| Crystal | Space group | Functional | Remark | Formation energy referenced to the Fm-3m phases of ThN and YN [meV per atom] |
|---|---|---|---|---|
| N4Th3Y | Pm-3m, no. 221 | r²SCAN | doubtful | 20.18 |